Computed values

Q: What does r2SCAN give for Zr impurity at the Σ9 (221)[1-10] symmetric tilt grain boundary in body-centered cubic Mo (substituting for Mo 0.6 Å from the boundary plane, one solute atom per 0.89 nm²) (remark: this method missed its lab check)?
A: The segregation energy from a substitutional site in bulk Mo (negative if bound) is -0.21 eV.

Task: estimate the r2SCAN result for S at the coincidence interface of Mo(110) with Ti-terminated TiN(111) (one solute atom per 0.98 nm², matched at 14:13 surface cells, rotated by 0.8°, TiN strained by 0.2% and -2.7%) (remark: not checked against measurements; an idealized interface, with no sites tried inside the TiN).
Answer: segregation energy from a substitutional site in bulk Mo (negative if bound) (most stable site) -1.47 eV